Sb_2O≡Ga• centre near the interface of Al₂O₃ on Ga-terminated GaSb(001), 0.2 Å into the GaSb from interface 1, the upper cation-terminated (001) face of GaSb against Al2O3, total charge 0, reaction: Ga• + H2 → Ga-H + H
functional: HISS
remark: one path at one site in one model; not checked against measurements
reaction energy from separated reactants to separated products: 1.49 eV

near-interface Ga dangling bond backed by three N, SiO₂ on the polar faces of GaN, 0.7 Å into the GaN from interface 1, the Ga face, (0001), of GaN against SiO2, total charge 0, reaction: Ga-H + HF → Ga-F + H2
functional: HISS
remark: one path at one site in one model; an end point may not be fully relaxed; not checked against measurements
reaction energy from separated reactants to separated products: -0.62 eV

In dangling-bond defect (two In–P back bonds, one In–O) in the interfacial region of Al₂O₃ on In-terminated InP(001), 0.4 Å into the InP from interface 2, the lower cation-terminated (001) face of InP against Al2O3, total charge 0, reaction: In• + HCl → In-Cl + H
functional: r2SCAN+rVV10
remark: one path at one site in one model; may include a change elsewhere in the stack; not checked against measurements
reaction energy from separated reactants to separated products: 0.47 eV

near-interface Ga dangling bond backed by three N, Si₃N₄ on the polar faces of Al₀.₂₅Ga₀.₇₅N, 0.6 Å into the Al0.25Ga0.75N from interface 1, the metal face, (0001), of Al0.25Ga0.75N against Si3N4, total charge 0, reaction: Ga• + HF → Ga-F + H
functional: RPBE
remark: one path at one site in one model; a carrier stays in the bands, so the reacting atoms have another charge; not checked against measurements
reaction energy from separated reactants to separated products: 0.26 eV

a Si dangling bond (backed by two C and one O) near the interface of SiO2 on 3C-SiC(001), 0.8 Å into the 3C-SiC from interface 1, total charge 0, reaction: Si• + HF → Si-F + H
functional: RPBE
remark: one path at one site in one model; not checked against measurements
reaction energy from separated reactants to separated products: 1.14 eV

Si dangling bond (two Si and one O back bonds) near the interface of Al-doped HfO₂/SiO₂/Si(001), 0.4 Å into the Si from interface 4, the lower (001) face of Si against SiO2, total charge 0, reaction: Si• + H2 → Si-H + H
functional: HISS
remark: one path at one site in one model; an end point may not be fully relaxed; the same calculation in HSE06 missed its lab check
reaction energy from separated reactants to separated products: 0.81 eV